Calculated properties

Zr adatom on Al-terminated D023 Al3Zr(101), bulk-truncated surface, most stable termination by PBEsol (remark: the same calculation in r2SCAN missed its lab check on pure metals' adatoms; its lowest form is Zr on Al's site plus Al adatom; a lower path may exist; uses lower magnetic states in which it wasn't relaxed) → migration barrier (along [010]) 1.34 eV, activation energy of diffusion, formation plus migration (along [010], stoichiometric crystal at 300 °C) 2.97 eV, migration barrier counted from the lowest metastable state on its path (along [010]) 0.72 eV, migration barrier (across [010]) 2.04 eV, activation energy of diffusion, formation plus migration (across [010], stoichiometric crystal at 300 °C) 3.67 eV, migration barrier counted from the lowest metastable state on its path (across [010]) 1.43 eV
4H-SiC, migration of the zinc interstitial, path: the lowest for long-range travel within one plane, charge 0 by PBEsol (remark: not checked against measurements) → migration barrier 0.65 eV
TiSi₂ in Fddd, orthorhombic, silver diffusion by exchange with a vacancy, Ti-site substitutional–vacancy pair, vacancy also on the Ti site, a shortest and c longest axis by RPBE on r2SCAN geometries (remark: not checked against measurements; an upper bound; activation energies built on it missed their lab check) → migration barrier (in all three dimensions) 3.91 eV, top of the highest hop in which the guest moves (above the lowest guest-vacancy pair) 3.29 eV
the Si adatom on Si-terminated fluorite CoSi2(111), ideal cut, lowest-energy termination by PBEsol (remark: the same calculation in r2SCAN missed its lab check on pure metals' adatoms; its lowest form is Si on Co's site plus Co adatom; this ideal face wouldn't be stable in equilibrium) → migration barrier 0.93 eV, migration barrier counted from the lowest metastable state on its path 0.83 eV
Ti2N in P42/mnm, Ti migration by the vacancy mechanism, self-diffusion by r2SCAN (remark: not checked against measurements; activation energies built on it missed their lab check) → migration barrier (in all three dimensions) 2.41 eV
diffusion of the Al self-interstitial along the coincidence interface of NiAl(110) with Si-terminated 3C-SiC(111), matched at 10:14 surface cells, rotated by 10.9°, SiC strained by 1.4% and -0.6% by PBEsol (remark: the same calculation in r2SCAN missed its lab check; an idealized interface; the defect's lowest form includes an antisite, and might come apart; a path might leave an antisite behind; may depend on the cell's width) → migration barrier (along [001]) 1.80 eV, migration barrier in the easiest direction minus the bulk's 1.05 eV, migration barrier in the easiest direction minus the bulk's, plus the segregation energy -2.69 eV
diamond cubic Si in Fd-3m, Ag migration by the interstitial mechanism, path: the lowest for long-range travel, charge +1 by HSE06 → migration barrier 0.41 eV
beta-Ga₂O₃, migration of the sulfur interstitial, path: the lowest for long-range travel along one line, charge 0 by r2SCAN (remark: not checked against measurements) → migration barrier 0.42 eV
diffusion of the Sc vacancy along the Σ11 (113)[1-10] symmetric tilt grain boundary in L12 Al3Sc by PBEsol (remark: not checked against measurements) → migration barrier (along [1-10]) 2.66 eV, migration barrier (along [33-2]) 4.46 eV, migration barrier in the easiest direction minus the bulk's -0.86 eV, migration barrier in the easiest direction minus the bulk's, plus the segregation energy -1.42 eV
fcc Rh, V_Rh-mediated W_Rh diffusion, path: the lowest for long-range travel by PBEsol → migration barrier 2.30 eV
bixbyite In₂O₃ in Ia3̄, cubic, migration of the lanthanum interstitial, path: the lowest for long-range travel, charge +3 by PBEsol (remark: not checked against measurements) → migration barrier 2.09 eV, migration volume (positive if pressure raises the barrier) 10.2 Å³, slope of the migration barrier with tensile biaxial strain in the (001) plane (minimum over orientations) -181 meV/%, slope of the migration barrier with tensile biaxial strain in the (001) plane (maximum over orientations) -27 meV/%, slope of the migration barrier with tensile strain under uniaxial stress along [110] (minimum over orientations) -95 meV/%, slope of the migration barrier with tensile strain under uniaxial stress along [110] (maximum over orientations) 44 meV/%
cubic diamond (C), migration of the zirconium interstitial, path: the lowest for long-range travel, charge 0 by PBEsol (remark: depends on the cell's size) → migration barrier 2.92 eV
Ta₂N in P3̄1m, trigonal, migration of the nickel interstitial by PBEsol on r2SCAN geometries (remark: not checked against measurements) → migration barrier (within the (001) plane) 2.01 eV, migration barrier (in all three dimensions) 3.02 eV, solution energy at the highest saddle (against bulk Ni) 5.25 eV
Ti2AlN in P63/mmc, Mo migration by the vacancy mechanism, on Al's site, paired with a vacancy of Al by optB86b-vdW on r2SCAN geometries (remark: not checked against measurements; activation energies built on it missed their lab check) → migration barrier (within the (001) plane) 0.86 eV, top of the highest hop in which the guest moves (above the lowest guest-vacancy pair) 0.86 eV
diffusion of the Si vacancy along the coincidence interface of tetragonal MoSi2(110) with two sheets of graphene, 4:13 interface supercell, layers twisted by 13.9°, graphene lattice strained 2.1% and 1.8% by rev-vdW-DF2 (remark: the same calculation in r2SCAN missed its lab check; an idealized interface) → migration barrier (along [-111]) 0.44 eV, migration barrier (in the plane, perpendicular to [-111]) 0.44 eV, migration barrier in the easiest direction minus the bulk's -0.07 eV, migration barrier in the easiest direction minus the bulk's, plus the segregation energy -1.52 eV
MoSi₂ in I4/mmm, tetragonal, platinum diffusion by exchange with a vacancy, substitutional on the Mo site, paired with V_Mo by PBEsol on r2SCAN geometries (remark: not checked against measurements; an upper bound; activation energies built on it missed their lab check) → migration barrier (within the (001) plane) 6.14 eV, upper bound on the migration barrier (in all three dimensions) 7.08 eV, top of the highest hop in which the guest moves (above the lowest guest-vacancy pair) 4.84 eV